First-principles data

r2SCAN on r2SCAN+rVV10 geometries gives a surface Cu atom (bonded to 8 Cu, and to C of the adsorbate; 0.1 Å above the adsorbate-free surface's top heavy atom; one of 2 alike) beside intact adsorbed aniline on bare Cu(100) (coverage 0.99 per nm²) a Bader atomic charge q(Cu) in the electronic ground state of 0.07 e, a net Bader charge of the core-ionized copper atom, core-hole charge included of 0.54 e and a range (max − min) of Cu 2p3/2 shifts over like atoms in the initial-state approximation of 0.12 eV.